Simulation summary

We ran r2SCAN on Ge7Si25 (P1) and found that its electron effective mass is 0.36 m_e.

When In3TlF10 (Pmma, #51) is calculated with r2SCAN, the electron effective mass is 1.10 m_e.

When ZnTl2Br4 (P21/m, #11) is calculated with r2SCAN+rVV10, the electron effective mass is 0.54 m_e.

When α-BaV2P4O14 is calculated with r2SCAN+U, the electron effective mass is 47.00 m_e.

We ran r2SCAN+U on MnHgF6 (R-3, #148) and found that its electron effective mass is 2.00 m_e.

When Ba3OSe2 (C2/c, #15) is calculated with r2SCAN+rVV10, the electron effective mass is 1.40 m_e.

We ran r2SCAN on trigonal Rb2GeF6 and found that its electron effective mass is 0.62 m_e.

We ran r2SCAN on TiFeTlS3 (P-1, #2) and found that its electron effective mass is 3.10 m_e.

We ran r2SCAN+U on ZrCrF6 (I4/mmm, #139) and found that its electron effective mass is 1.80 m_e.

When Sr14Sn3As12 (R3) is calculated with r2SCAN+rVV10, the electron effective mass is 2.10 m_e.

When PdFeF6 (R-3, #148) is calculated with r2SCAN+U, the electron effective mass is 1.70 m_e.

When VAlNd2O6 (P21/c, #14) is calculated with r2SCAN+U, the electron effective mass is 3.60 m_e.

When LiRb5O2Te (P4/mmm, #123) is calculated with r2SCAN+rVV10, the electron effective mass is 0.44 m_e.

When HfIn2CaO6 (R3, #146) is calculated with r2SCAN, the electron effective mass is 0.38 m_e.

We ran r2SCAN+rVV10 on C2H12GaN2O11P3 (Cc, #9) and found that its electron effective mass is 0.83 m_e.

When Zn3AsI2Cl (Pm, #6) is calculated with r2SCAN+rVV10, the electron effective mass is 0.23 m_e.